## rhombohedral Al₂MoW₄ (R-3m, #166)
LDA results
remark: doubtful: it includes the strain energy of another functional's geometry
mixing enthalpy with respect to R-3m Al₂W₅ and R-3m Al₂Mo₅: -24.00 meV per atom

## rhombohedral Al₂Mo₃W₂ (R-3m, #166)
rMS-RPBEl results
remark: doubtful: it includes the strain energy of another functional's geometry
mixing enthalpy with respect to R-3m Al₂W₅ and R-3m Al₂Mo₅: -38.31 meV per atom